Calculated properties

According to HSE06 hybrid DFT, TiCuAuIn in F-43m, #216 (non-spin-polarized) has a formation enthalpy of -0.22 eV per atom.

According to r2SCAN meta-GGA, RbCuU2V2O12 in P21/c, #14 has a mean atomic volume of 18.7 A^3/atom.

At the DD-r²SCANH with spin-orbit coupling level, Ba3Hf3O6(BO3)2 in P-62m, #189 shows a minimum direct energy gap less the fundamental gap with the dielectric-dependent hybrid DD-r²SCANH of 0.19 eV.

At the r²SCAN+rVV10, against HSE06's band edges level, N replacing O in HfSnO3 in P21/c, #14 shows a dopant acceptor ionisation energy from the valence-band edge of 0.45 eV and an energy separation between the deepest defect level and the nearest band edge of 0.45 eV.

At the DD-r²SCANH with spin-orbit coupling level, HgCd2ZnTe4 in P-4m2, #115 shows a calculated band gap of 1.06 eV.

According to a search for surface states (r²SCAN), CaAl3BO7 in P-1 has a calculated energy range of the band gap covered by surface states of 0.94 eV, a calculated extent of occupied surface states into the band gap of 0.90 eV and a calculated intrusion of empty surface bands into the bulk gap of 0.04 eV.

At the r²SCAN+rVV10 level, Cs2Hf9N12 in P21/c, #14 shows a D_calc of 9.96 g/cc, an energy above the lowest-energy combination of other phases of 8 meV/atom, an E_coh per atom of 6.96 eV per atom and a DOS at the Fermi level of 0.16 per eV per atom.

According to r2SCAN meta-GGA, NaZn6TlGe8As16 in P1 has a mean atomic volume of 23.5 A^3/atom.

At the r2SCAN meta-GGA level, KPt4CdB2 in I-42m shows a shear modulus of 21 GPa and an elastic modulus of 58 GPa.

According to r²SCAN0, SrPd7ClF15 in R3, #146 has a D_calc of 5.93 g/cc and an energy above the lowest-energy combination of other phases of 37 meV/atom.

At the r2SCAN meta-GGA level, a neutral C vacancy in HfNbC in P3m1 shows a change in net magnetic moment per vacancy of -9.35 μ_B.

According to r2SCAN meta-GGA, CsSc2Si2Te2 in P-3m1, #164 has a total magnetic moment per atom of 0.00 μB per atom.

At the r2SCAN meta-GGA level, NaCuNb2S4 in P3m1, #156 shows a bulk modulus B of 98 GPa.

At the HSE06 hybrid DFT level, cubic SrSnO3 in Pm-3m shows a formation enthalpy of -2.24 eV per atom.

At the r2SCAN meta-GGA level, Bi2PdO4 in P4/ncc, #130 shows a D_calc of 8.77 g/cc, an energy above the lowest-energy combination of other phases of -15 meV/atom and an E_coh per atom of 3.96 eV per atom. As measured, it has a density of 8.9 g/cm³ (tetragonal, Bi2CuO4 type, X-ray density, X-ray diffraction).

At the r²SCAN+rVV10 level, ZnNiF6 in R-3, #148 shows a formation enthalpy of -2.09 eV per atom.